Calculated properties

## O/Pt(111) (ε = +2.5%)
PET-MAD (a learned potential) results
adsorption energy E_ads of O at 1/4 monolayer: -2.30 eV
differential O chemisorption energy (1/4 → 1/2 ML): -1.70 eV
adsorption energy of oxygen on increasing the coverage from 1/2 to 1 ML: -0.714 eV
perpendicular O vibrational frequency at 1/4 ML: 424 cm⁻¹

## oxygen on Ag_ML/Al(111)
PET-MAD (a learned potential) results
adsorption energy E_ads of O at 1/4 monolayer: -1.30 eV
differential O chemisorption energy (1/4 → 1/2 ML): -0.0514 eV
adsorption energy of oxygen on increasing the coverage from 1/2 to 1 ML: 1.34 eV
perpendicular O vibrational frequency at 1/4 ML: 418 cm⁻¹